Simulation summary

| compound | system | method | remark | ⁶⁹Ga nuclear quadrupole coupling eQV_zz/h [MHz] | atomic spin population (Voronoi partitioning) [electrons] |
|---|---|---|---|---|---|
| monoclinic Ga2O3 | oxygen–germanium complex (O(i)–Ge(Ga)), charge 0, spin 1/2, on the Ga site with 4 O at a mean 1.84 Å, about C1 symmetry, nucleus: Ga with 6 O at 1.94 to 2.10 Å, 2.9 Å from the atom with the most spin | DD-PBE0 on HSE06 geometries | this charge is never the stable one | 12.3 | -0.004 |